Computed values

formula & space group & case & method & remark & largest atomic spin magnetic moment [Bohr magnetons] \\
\hline
Rb2CaCdF6 & Fm-3m & neutral vacancy on the Cd sublattice (V_Cd), 40 atoms/cell & DFT-r2SCAN & - & 0.159 \\
YFeF6 (110) surface & Fm-3m & 8.7 Å thin film & r²SCAN+rVV10 & - & 4.047 \\
Cr2MnZnF8 & C2/m & - & r²SCAN+rVV10 & not the ground state & 4.377 \\
Ca2MnSbO6 & C2/m & - & DFT-r2SCAN & not the ground state & 3.435 \\